Calculated properties

Q: What does r²SCAN+DMFT at 600 K, paramagnetic give for Al1 La3 Ni1 S7 (space group P63)?
A: The largest unscreened (instantaneous) local moment along one axis within DMFT is 1.82 μB, the largest persistent on-site moment along one axis in the paramagnetic DMFT solution is 1.73 μB and the computed energy gap of the paramagnetic state from dynamical mean-field theory is 2.39 eV.

Q: What does PBEsol+DMFT at 600 K, paramagnetic give for Co2 Mn3 O8 (space group Pmn21)?
A: The largest unscreened (instantaneous) local moment along one axis within DMFT is 3.14 μB, the largest persistent on-site moment along one axis in the paramagnetic DMFT solution is 2.96 μB and the computed energy gap of the paramagnetic state from dynamical mean-field theory is 2.14 eV.

Task: estimate the PBEsol+DMFT at 600 K, paramagnetic result for Gd2Ru2O7 (space group Fd-3m).
Answer: largest unscreened (instantaneous) local moment along one axis within DMFT 2.06 μB, largest persistent on-site moment along one axis in the paramagnetic DMFT solution 1.64 μB and energy gap from paramagnetic DMFT 0.0 eV

Q: What does r²SCAN+DMFT at 600 K, paramagnetic give for Co1 O5 Ti2 (space group Cmcm)?
A: The largest unscreened (instantaneous) local moment along one axis within DMFT is 2.87 μB, the largest persistent on-site moment along one axis in the paramagnetic DMFT solution is 2.84 μB and the computed energy gap of the paramagnetic state from dynamical mean-field theory is 2.68 eV.